Crystal  Space group  System  Method  Phonon frequency at 50% of cumulative κ_lat (grain size 100 nm) [cm^-1]  Phonon frequency at 90% of cumulative κ_lat (grain size 100 nm) [cm^-1]
Sr6ScGaB6O18  R-3, #148  for T = 300 K  r2SCAN  61  196
Ba2Bi2S5  C2/m  at 300 K  r2SCAN+rVV10  46  181